Simulation summary

r2SCAN gives calcium lead fluoride (CaPbF₄) (space group P4/mmm) a rigidity modulus of 32 GPa and a Young's modulus (Y) of 85 GPa.
r2SCAN gives BaCuScS3 (space group Cmcm) a rigidity modulus of 39 GPa and a Young's modulus (Y) of 98 GPa.